{"formula": "hexagonal Al₃Ir₂NiSc₃", "sg": "P-62m, No. 189", "xc": "r2SCAN meta-GGA", "CIE L*": 78, "a* value": 1, "colour coordinate b*": -4, "CIELAB chroma": 4}